Computed values

| formula | symmetry | system | method | remark | result |
|---|---|---|---|---|---|
| NiAg7Au4In4 | P-43m | - | HSE06 | - | electronic DOS in a window of about ±0.4 eV centered on the Fermi energy 0.262 states/eV per atom |
| CaFeCoC2 | I-4m2 | B substituting for C, 25% B | HSE06 | - | electronic DOS in a window of about ±0.4 eV centered on the Fermi energy 0.203 states/eV per atom |
| Co5Ni4Rh | P1 | Cu dopant on a Ni site (site 2 of 4), 1 in 12 | HSE06 | doubtful: the cell isn't fully relaxed | electronic DOS in a window of about ±0.4 eV centered on the Fermi energy 0.273 states/eV per atom; spin polarization around the Fermi energy -23.32 %; net spin magnetic moment per cell 43.64 μB; maximum site-projected spin moment 2.338 μB |
| S2Se3Sn4 | Cm | - | MS-B86bl | - | electronic DOS in a window of about ±0.4 eV centered on the Fermi energy 0.402 states/eV per atom |